Calculated properties

dielectric-dependent PBE0 gives a Hf0.8Er0.2O1.9/GaN stack (remark: a learned potential made the glass; 4f levels left out) a theoretical E_g (insulator) of 6.235 eV.
dielectric-dependent PBE0 gives amorphous Si0.6Sr0.4O1.6 on GaN (remark: a learned potential made the glass) a theoretical E_g (insulator) of 7.717 eV.
dielectric-dependent PBE0 gives a Mg0.8Zr0.2O1.2/4H-SiC stack (remark: a learned potential made the glass) a theoretical E_g (insulator) of 5.902 eV.
dielectric-dependent PBE0 gives a Zn0.9Zr0.1O1.1/GaN stack (remark: a learned potential made the glass) a theoretical E_g (insulator) of 3.315 eV.